Computed values

MACE-MPA-0 (machine-learned potential) run on Nb6SiAs in Pm-3 finished: longitudinal speed of sound in a polycrystal = 6.181 km/s, transverse speed of sound in a polycrystal = 3.346 km/s, elastic Debye temperature = 432.3 K